triclinic Y4Zr3O12(112) surface (P-1), O-terminated, with O and 4 O beneath, from the bulk band edges | HSE06 | E_vac − E_VBM 7.32 eV
BaSrTi2O6 (I4mm), O vacancy, site 4b at 0 0.5 0.01 | DD-RSH-CAM (remark: further charges may be stable; By its imaginary polar vibration the perfect crystal would distort at 0 K, and these numbers are for the undistorted form) | full width at half maximum of the emission band at room temperature for hole capture at charge +1 0.75 eV
211 MAX phase Zr2AlC, neutral carbon vacancy, at the C-rich extreme | r2SCAN | unrelaxed defect formation energy 3.45 eV | change in total magnetization 0.0 μ_B
cubic Cr3RhN(100) surface (Pm-3m), CrRh-terminated, with Cr2N beneath and, on the other side, Cr2N-terminated, with CrRh beneath | r2SCAN | avg. surface energy γ_s 1.86 J/m2 | mean tensile surface stress τ (in-plane average) 1.7 N/m
orthorhombic CsAsSe2 (Pbca), interstitial cesium | r²SCAN+rVV10 with HSE06 band edges (remark: further charges may be stable) | no. of unpaired electrons for defect charge +1 0.00 | no. of unpaired electrons for defect charge 0 1
monoclinic IrS4 (P2_1/c) | r²SCAN+rVV10 | bulk interlayer spacing 6.14 Å | closest interlayer contact distance 3.52 Å
Y3InO6 (R-3), (14-50) surface, ending in O over YO, from the bulk band edges | HSE06 | CBM depth below vacuum 0.67 eV
Ba3Zr2O7 (I4/mmm), (100) surface, ending in Ba3Zr2O7 over Ba3Zr2O7, from the bulk band edges | r2SCAN | E_vac − E_VBM 4.54 eV